First-principles data

PBEsol ΔSCF on r2SCAN+rVV10 geometries gives a surface Hf atom (bonded to 5 O, and to O of the adsorbate; 1.5 Å below the adsorbate-free surface's top heavy atom) beside intact adsorbed butanal on hydroxylated m-HfO2(-111) slab with 2.3 singly coordinated and 2.3 bridge-bonded OH groups per nm² of surface (coverage 0.76 × 10¹⁴ cm⁻²) (remark: its lab check passed, but had no case like this; a bond of the surface opens; less sure for a transition metal in a compound) a binding energy offset of the hafnium 4f7/2 photoemission peak from the substrate's own peak of -0.15 eV.